{"formula": "tetragonal Cs₂SeI₄", "sg": "I4/mmm, no. 139", "case": "-3% equibiaxial strain in (001)", "xc": "r²SCAN", "static dielectric constant κ": 7}
{"formula": "trigonal Pb₂MnI₆", "sg": "P3̄1m, no. 162", "xc": "r2SCAN+rVV10", "remark": "doubtful", "directional harmonic mean hole mass ⟨1/mh*⟩⁻¹ [mₑ]": 0.585}